Simulation summary

Q: What does PBEsol give for the band of the O-H stretch of OH bonded to Hf (the 2nd highest in wavenumber of 3 such; one mode per cell) at the reacting site before the step Hf-O-H* + ZnEt2 → Hf-O-ZnEt* + C2H6 (earlier: HfCl4 binds at O-H and loses Cl as HCl, then H2O replaces the grafted group's Cl with OH, releasing HCl (three times)) on (101)-oriented alpha-cristobalite SiO2 with 4.9 Q3 Si-OH surface sites per nm² (cell area 1.6 nm²)?
A: The d_avg of the bonds involved in the stretching mode is 0.969 angstrom.